DFT results

When the reaction O-H* + WF6 → O-WF5* + HF on TiN(111), with a full layer of O in the places of the next N, and H on one O in three (0.93 nm² cell, gas at 10 Pa) is calculated with transition-state theory on optB88-vdW//r2SCAN+rVV10 (remark: r2SCAN+rVV10 missed its lab check on sticking probabilities; crowded by its periodic images; the adsorbed molecule is an ion), the Arrhenius activation energy for reaction from the adsorbed state (250 °C) is 0.72 eV and the log10 of the first-order rate constant for reaction of the adsorbed species, in s⁻¹, at 250 °C is 4.6.